Simulation summary

H4HfV2 in I41/a, after r2SCAN structural relaxation / PBEsol / average Fermi velocity 2.60 ×10⁵ m/s
beryllium–technetium neutral-atom pair in isolation, projectile: Be, target: Tc at rest, energy: lab frame, scattering: classical, potential: repulsive part, state: lowest found / scalar-relativistic r²SCAN (remark: not checked against measurements) / Sn at 109 eV 36.6 eV Å² / Sn at 328 eV 60.4 eV Å² / Sn at 1092 eV 89.9 eV Å² / Sn at 3276 eV 111 eV Å²
SiICH2CHCH2* ⟶ SiCH2CHCH2* + I* at the Si-terminated (011) facet of PtSi (lattice constants b < a < c) / RPBE//rev-vdW-DF2 / activation barrier relative to the adsorbed reactant 0.45 eV
m-phase Hf0.5Zr0.5O2 (P21/c), Ca dopant at 3.12% of cation sites, O vacancies at 1.56% (charge-compensating) and 1.56% (uncompensated) of O sites, unstressed, disorder represented by a single Zr16Hf15CaO62 quasirandom cell / LDA (remark: not checked against measurements) / relative energy (polar Pca2_1 phase = 0) -28.8 meV per formula unit
the aqueous cleavage of the Si-C bond of Si(NH2)3-CH2SiH3 (a cluster model of SiCN) by acid hydrolysis with H3O⁺, 3 further explicit waters, etchant at 1 mol/L, associative path / ωB97M-V/C-PCM//B3LYP-D4 (remark: this method missed its lab check; the change with temperature is unreliable; probably overstates the barrier, as another protonated group would leave first) / log10 of the Eyring rate constant per bond (s⁻¹) at 80 °C and 1 M etchant -9.3 / log10 of the Eyring rate constant per bond (s⁻¹) at 160 °C and 1 M etchant -5.2
an isolated pair of neutral Ne and Y atoms, lowest electronic state found / scalar-relativistic r²SCAN / HOMO energy at 3 Å -3.14 eV / HOMO energy at 3.25 Å -3.16 eV
clean monoclinic ZrO2(-111) slab, surface Zr atom (bonded to 6 O, and to O of the adsorbate; 0.8 Å below the adsorbate-free surface's top heavy atom; one of 2 alike) beside reacted H2O2 (split into HO2 (on Zr) and H (on O)), coverage 0.75 × 10¹⁴ cm⁻² / r²SCAN ΔSCF on r²SCAN+rVV10 geometries (remark: its lab check passed, but had no case like this; other products may be lower; less sure for a transition metal in a compound) / Zr 3d5/2 chemical shift referenced to the substrate's own Zr 3d5/2 line -0.06 eV / Zr 3d5/2 XPS shift due to initial-state effects, measured from the substrate's own peak -0.19 eV / Zr 3d5/2 core-level shift from the substrate line (final-state part only) 0.13 eV
Al-doped Ge (Fd-3m, 2.0×10²⁰ cm⁻³, 0.463 at.% substitutional Al), periodically doped with neutral impurities, r2SCAN cell parameters from before doping / r²SCAN (remark: not checked against measurements) / calculated strain-induced band-gap shift (dopant lattice strain only) -0.001 eV
gas-phase ion-pair formation e⁻ + GeCl2(NMe3) → GeCl(NMe3)⁺ + Cl⁻ + e⁻ / ωB97M-V//ωB97X-D3(BJ) (remark: not checked against measurements) / thermodynamic threshold (T = 0 K) 6.55 eV
electron-impact ion-pair formation from gas-phase NH2I giving NHI⁺ and H⁻ / B2GP-PLYP-D3(BJ)//ωB97X-D3(BJ) (remark: not checked against measurements; a ground state's spin is unsure) / thermodynamic threshold (T = 0 K) 12.98 eV
gas-phase dissociative electron attachment e⁻ + ZnMe(CF3) → Zn(CF3)⁻ + CH3 / CCSD(T)//ωB97X-D3(BJ) (remark: not checked against measurements) / thermodynamic threshold (T = 0 K) 1.45 eV
β-Si3N4 in P63/m, vacancy of Si next to interstitial O, charge +3, spin 1/2, about C1 symmetry, nucleus: N with 1 N at 1.36 Å and 2 Si at 1.77 to 1.83 Å, 1.36 Å from the atom with the most spin / HSE06 / smallest-magnitude principal value of the ¹⁴N hyperfine tensor -2.94 MHz / intermediate-magnitude principal value of the ¹⁴N hyperfine tensor -3.41 MHz / principal ¹⁴N hyperfine coupling constant of largest magnitude 15.8 MHz / core spin-polarisation contribution to the ¹⁴N Fermi contact term -5.21 MHz
clean (0001) facet of Ru, (cyclopentadienyl)trimethoxohafnium adsorbed on a full inhibitor layer of butanethiol (bound by BuSH → C4H9S* + ½ H2; 5.7 per nm²), less one molecule per cell,, A = 1.57 nm² per cell / r²SCAN+rVV10 (remark: not checked against measurements) / adsorption energy for molecular (undissociated) adsorption, negative if favorable -0.73 eV
gaseous bis(hexafluoroacetylacetonato)palladium (Pd(hfac)2), C atom (bonded to H and 2 C; one of 2 alike), isolated, in vacuum / HSE06 ΔSCF on r²SCAN+rVV10 geometries (remark: its lab check passed, but lacked some of these elements) / C 1s binding energy (referenced to the vacuum level, calibrated to one measured line) 291.36 eV / EB(C 1s) − EB(C 1s of C bonded to 4 H in gas-phase CH4) 0.52 eV
heterostructure of monolayer BN on polar monolayer CuInP2Se6, commensurate √7×√7/1×1 stack, 19° relative rotation, matching strain applied to the polar layer, its dipole moment directed away from BN, which faces its copper-free side / rev-vdW-DF2 with spin-orbit coupling (remark: not checked against measurements) / valence band maximum relative to the vacuum above (at Γ in the supercell's folded zone) -5.867 eV / fraction of the VBM probability density in layer 1 from the bottom 100 % / fraction of the VBM probability density in layer 2 from the bottom 0.00 % / EC(supercell Γ) − E_vac(top) -5.174 eV / layer-projected weight of the conduction band minimum (CBM) on layer 1 from the bottom 100 % / layer-projected weight of the conduction band minimum (CBM) on layer 2 from the bottom 0.00 %
GaF2 + Cl⁺ + 2e⁻ channel in the electron ionization of gas-phase GaF2Cl / PBE0-D3(BJ)//ωB97X-D3(BJ) (remark: not checked against measurements) / thermodynamic threshold (T = 0 K) 17.02 eV
LuAg4 in I4/m, r2SCAN structure / r²SCAN / average Fermi velocity 8.07 ×10⁵ m/s
amorphous In-Ga-Zn oxide (In:Ga:Zn = 10:1:1), O atom (neighbours In at 2.06 Å (which has 5 O), In at 2.09 Å (6 O), In at 2.10 Å (5 O)), defect-free, quenched sample 1, 1 eV broadening, energy scale calibrated to ZnO's measured peak / r²SCAN with half a core hole (remark: such values missed their lab check; a learned potential made the glass) / onset energy of the oxygen K-edge NEXAFS spectrum at the 0.25 Mb level 531.25 eV / centre of gravity of the oxygen K-edge X-ray absorption spectrum over 528–548 eV 538.28 eV / O K-edge XAS peak position (1st of 4 peaks) 533.4 eV / E_peak (O K-edge XAS, 2nd of 4 peaks) 535.5 eV / energy of the 3rd of 4 absorption maxima at the oxygen K edge 539.7 eV / energy position of peak 4 of 4 in the O K-edge X-ray absorption near-edge structure 543.6 eV
reaction CoCp(CO)2* → Co(cyclo[CCHCHCHCH])(CO)2* + H* on Si-terminated CoSi2(111) / r²SCAN+rVV10//rev-vdW-DF2 (remark: this method puts whole depositions too far uphill) / ΔE_rxn (species adsorbed separately) -0.16 eV
gas-phase ion-pair formation e⁻ + BCl2(StBu) → BCl2⁻ + StBu⁺ (rearranged) + e⁻ / r²SCAN-D4//ωB97X-D3(BJ) (remark: not checked against measurements) / thermodynamic threshold (T = 0 K) 9.34 eV
the gas-phase dissociative electron attachment e⁻ + Zr(MeCp)2Me → Zr(MeCp)2 + CH3⁻ / PBE0-D3(BJ)//ωB97X-D3(BJ) (remark: not checked against measurements) / thermodynamic threshold (T = 0 K) 2.93 eV
Ti(CH3CH(CH3)O)3(CH3C(CH3)O) adsorbed on Al-terminated Al3Ti(110) / r²SCAN+rVV10//rev-vdW-DF2 (remark: the same calculation in rev-vdW-DF2 missed its lab check) / formation energy (reference phases: Ti(s), CH4(g), H2O(g), H2(g)) 2.37 eV
niobium–cadmium neutral-atom pair in isolation, lowest state found, impact parameter b = 0, vs. Ecm / scalar-relativistic CCSD(T) (remark: not checked against measurements; less sure, as one determinant describes the pair poorly) / minimum interatomic separation R_min in a collision at 1 eV 2.264 angstrom
a free-standing (112) film of 6 cation layers cut from anatase (I41/amd) TiO2, with 1 NH3 taken up on each face per 29 Å² cell / r²SCAN+rVV10 (remark: not checked against measurements) / average bond length d_avg between surface NH3 and its 1 coordinating cation 2.23 angstrom / mean net Bader charge of NH3 attached to 1 cation at the surface 0.09 e / mean bond length of surface oxygen with 2 cation neighbours 1.87 angstrom / mean QTAIM charge of surface O with 2 nearest-neighbour cations -1.13 e / mean bond length of surface oxygen with 3 cation neighbours 1.95 angstrom / mean QTAIM charge of surface O with 3 nearest-neighbour cations -1.16 e
HfOF2 in the amorphous phase, reaction Hf(CH3)* + 3 F* → Hf vacancy + HfF3(CH3)(g) at a top Hf atom (originally bonded to 6 F), surface area of 1.39 nm² per cell / RPBE//r²SCAN+rVV10 (remark: not checked against measurements; one site of one small amorphous model) / energy required for desorption of the etch product 0.57 eV
N vacancy near the interface of Si3N4 on the polar faces of Al0.25Ga0.75N, 0.8 Å inside Al0.25Ga0.75N from its N-polar (000-1) interface with Si3N4 (interface 2), bonded to 3 Ga and 1 Si / HSE06 (remark: one site in one model; this method missed its lab check) / (+1/0) charge transition level above the VBM of amorphous Si3N4 2.38 eV / depth of the (+1/0) defect level below the conduction band edge of amorphous Si3N4 2.06 eV / (0/-1) charge transition level above the VBM of Al0.25Ga0.75N 3.00 eV / depth of the (0/-1) level below the Al0.25Ga0.75N conduction band minimum 0.72 eV / (0/-1) charge transition level above the VBM of amorphous Si3N4 2.52 eV / depth of the (0/-1) defect level below the conduction band edge of amorphous Si3N4 1.93 eV
In-Ga-Zn oxide (amorphous, 3:1:2 metal atomic ratio), In atom (bonded to 6 O; 3.84 Å from the defect) at an O vacancy (charge +2; the missing O was bonded to 1 In, 1 Ga and 2 Zn; nearest metals Ga at 1.9 Å, In at 2.4 Å, Zn at 2.4 Å, Zn at 2.9 Å and Zn at 3.0 Å) / LAK on r²SCAN geometries (remark: such values missed their lab check, which had only other elements; a learned potential made the glass; includes a lasting rearrangement of the glass) / quadrupole coupling constant C_Q of ¹¹⁵In -354 MHz
gas-phase reaction e + AlCl2(NH3) → NH3⁺ + AlCl2 + 2e / B2GP-PLYP-D3(BJ)//ωB97X-D3(BJ) (remark: not checked against measurements) / thermodynamic threshold (T = 0 K) 11.20 eV
the gas-phase ion-pair formation e⁻ + AlH3(thf) → AlH2(thf)⁺ + H⁻ + e⁻, thf: tetrahydrofuran / PBE0-D3(BJ)//ωB97X-D3(BJ) (remark: not checked against measurements) / thermodynamic threshold (T = 0 K) 8.03 eV
aqueous-phase reaction of OH⁻ with Si(SiH3)(OH)F-SiH3 (Si cluster model) that breaks the Si-Si bond, 1 M etchant, 3 more waters treated explicitly, associative channel / PBE0-D3(BJ)/SMD//B3LYP-D4 (remark: this method missed its lab check) / Gibbs free energy of the product complex relative to the separated reactants at 25 °C -118.7 kJ mol⁻¹
reactant complex of the gas-phase abstraction Ru(cymene)(tmm) + OH → Ru(cyclo[C(C(CH3)2)CHCHC(CH3)CHCH])(tmm) + H2O, doublet; cymene: p-cymene, tmm: trimethylenemethane / ωB97X-D3(BJ) / C-H bond length (bond that breaks during the reaction) 1.10 angstrom / Mayer bond order of the reaction's scissile C–H bond 0.93 / distance between the O and H atoms that become bonded in the reaction 4.24 angstrom / O-H MBO (bond formed on reaction) 0.00
W substituting for one Mo atom at a depth of 2.1 Å in Mo(110) / r²SCAN+rVV10 on rescaled rev-vdW-DF2 geometries (remark: the same calculation in rev-vdW-DF2 missed its lab check on pure metals) / energy to replace one molybdenum atom with tungsten using the elemental solids as reservoirs 0.01 eV / solute segregation energy (zero at the corresponding site 4.4 Å deep, negative where this site is more stable) 0.01 eV